Calculated properties

| compound | symmetry | theory | mean electron mass [electron masses] |
|---|---|---|---|
| AuCu7O4 | P2/m | r²SCAN | 1.20 |